First-principles data

r2SCAN on r2SCAN+rVV10 geometries gives a free-standing (001) film of 6 cation layers cut from monoclinic (P21/c) ZrO2 (with 1 HF taken up on each face per 27 Å² cell) (remark: not checked against measurements) a surface energy γ (mean of both faces, relative to the crystal and free HF at 0 K) of 0.10 J/m2, a total energy referenced to the bulk monoclinic (P21/c) crystal and isolated HF molecules at T = 0 K of 29.2 meV per cation and a ΔE$_{ads}$ per HF vs. the bare slab (exothermic if negative) of -2.471 eV.

GGA-PBEsol gives TiO$_{2}$:Ta,N (rutile, 2 Ta_Ti + 2 N_O in 8 f.u.) (lowest-energy arrangement identified, zero stress, space group P1, ideal rutile cell setting with a ≤ b) (remark: not checked against measurements) an a-axis length of 4.656 Å, a b lattice parameter of 4.656 Å, a lattice constant c of 2.983 Å, a cell volume per formula unit of 32.32 Å³ and a maximum deviation of the cell angles from 90° of 0.1 deg.

PBE0-D3(BJ)//ωB97X-D3(BJ) gives the gas-phase ion-pair dissociation e⁻ + RuBr$_{2}$(CO)$_{3}$ → RuBr(CO)$_{3}$⁺ + Br⁻ + e⁻ (remark: not checked against measurements) a minimum energy thermochemically required for the reaction at 0 K of 7.23 eV.

harmonic transition-state theory on optB88-vdW//rev-vdW-DF2 predicts that the reaction H$_{2}$* + Br* → HBr* + H* on Si-terminated tetragonal WSi$_{2}$(112) (remark: the same calculation in rev-vdW-DF2 missed its lab check on barriers) has a lg(k$_{f}$/s⁻¹) at 200 °C, site-normalised, unit coverages of -1.8, a lg(k$_{f}$/s⁻¹) at 300 °C, site-normalised, unit coverages of 0.1, a lg(k$_{f}$/s⁻¹) at 400 °C, site-normalised, unit coverages of 1.4 and a log10 k$_{b}$ (s⁻¹ per site, unit coverages) at 300 °C of 9.9.

rev-vdW-DF2 predicts that CHC(O)CF(O)O on the (111) surface of copper (remark: this method missed its lab check) has a ΔE$_{f}$ [CH$_{4}$(g)/H$_{2}$O(g)/HF(g)/H$_{2}$(g) reference] of 6.86 eV.

r2SCAN+rVV10 predicts that pyridine adsorbed on hydroxylated bixbyite Y2O3(111), with 3.1 bridging OH per nm² (associative (non-dissociative) adsorption at 0.52 nm⁻²) has a shortest bond from adsorbate N to surface Y of 2.68 Å.

transition-state theory on RPBE-D3(0) on r2SCAN+rVV10 geometries gives one Ar atom on free-standing graphene with a divacancy whose 4 rim atoms are replaced by N (remark: not checked against measurements; rough, by a factor of ten or more; no tunnelling) a log10 k (through-sheet barrier-crossing rate k in s⁻¹ per opening, from gas at 1 bar, 25 °C) of -100.9 and a log10 k (through-sheet barrier-crossing rate k in s⁻¹ per opening, from gas at 1 bar, 400 °C) of -41.5.

r2SCAN+rVV10 predicts that HfCl4 adsorbed on a full inhibitor layer of butylphosphonic acid (bound by BuPO3H2 + H* → PC4H10O3* + H2; 5.1 per nm²), less one molecule per cell, on Si(100)-(2×1), with one H on each dimer atom (1.18 nm² cell) (remark: not checked against measurements) has a molecular E$_{ads}$, negative for exothermic adsorption of -1.07 eV.

r2SCAN-D4/SMD//B3LYP-D4 predicts that the Si-N bond-breaking reaction between the SiON model cluster Si(OSiH$_{3}$)$_{2}$(OH)-NHSiH$_{3}$ and water in aqueous solution (pure water, 3 explicit water molecules added, via the associative pathway) (remark: this method missed its lab check; ωB97M-V's Si-N barriers are far below those from measured etch rates) has an overall free-energy barrier ΔG‡ (25 °C, largest climb from the reactants or any earlier minimum) of 67.8 kJ/mol and a log10 of the Eyring rate constant per bond (s⁻¹) in pure water at 25 °C of 0.9.

B2GP-PLYP-D3(BJ)//ωB97X-D3(BJ) gives the gas-phase dissociative ionization e⁻ + C6H5I → Ph⁺ + I + 2 e⁻ (parent molecule: iodobenzene) (remark: this method's mean absolute error is over its lab check's limit) a minimum energy thermochemically required for the reaction at 0 K of 11.06 eV.

r2SCAN molecular dynamics gives the recoil ejection of N from the surface of bare β-Si3N4(10-10) (single trajectory, topmost N bonded to 2 Si atoms of the slab and given 10.2 eV of kinetic energy along the outward normal, 1.32 nm² supercell, T = 0 K) an increase in potential energy at t = 4.73 fs of 2.36 eV, an increase in potential energy at t = 10.7 fs of 5.54 eV, an increase in potential energy at t = 17.01 fs of 6.36 eV, an increase in potential energy at t = 25.98 fs of 7.26 eV, an increase in potential energy at t = 36.37 fs of 7.81 eV and an increase in potential energy at t = 48.01 fs of 7.80 eV.

B2GP-PLYP-D3(BJ)//ωB97X-D3(BJ) gives the gas-phase dissociative electron attachment e⁻ + Zn(OH) → Zn + OH⁻ (remark: not checked against measurements) a minimum energy thermochemically required for the reaction at 0 K of 0.06 eV.

RPBE ΔSCF on r2SCAN+rVV10 geometries predicts that a Br atom (bonded to H, and to Ir of the surface; donating an H bond to O) of intact adsorbed HBr on Ir(111)-(2×2) with 0.25 ML of O in fcc sites (surface coverage 0.98 nm⁻²) (remark: at best metastable, as a reacted form is lower) has a Br 3d5/2 binding energy (referenced to the Fermi level, calibrated to one measured line) of 70.29 eV.

HSE06 on r2SCAN+rVV10 geometries gives monoclinic (P21/c) HfO2 with In on 3.12% of the cation sites and Ta on 3.12% of the cation sites (stress-free, one quasi-random Hf30InTaO64 cell) (remark: not checked against measurements) a relative energy (polar Pca2_1 phase = 0) of -66.3 meV per formula unit.

r²SCAN gives V substituting for Ru at the unstable stacking fault for 1/3[-12-10] slip on (10-10) in ruthenium (No. 194) (remark: not checked against measurements; the reference site may not be converged) an E$_{seg}$ at the site nearest the fault plane, negative for binding of -0.150 eV and an E$_{seg}$ at the most stable site near the fault, negative for binding of -0.275 eV.

r²SCAN predicts that Al on Ge's site in GeSi3 (P-4m2) (an ordered alloy) (remark: may be far off, from a poor partition) has a Bader charge of the Al atom in charge state -1 of 1.99 e.